Calculated properties

Compound; Space group; System; Method; Remark; ΔQ (-2/-3) [amu^½ Å]; Peak atomic displacement for the -2/-3 charge-state pair [Å]
α-Al₂O₃; #167; V_O–C_Al center, total magnetization (μB): 1 for q = -2, 0 for q = -3, metastable minimum for q = -2; HISS; "it has rearranged away from the named sites; the same atoms are lower as another defect; one charge is never the lowest (negative U); a lower electronic state was found"; 7.59; 1.07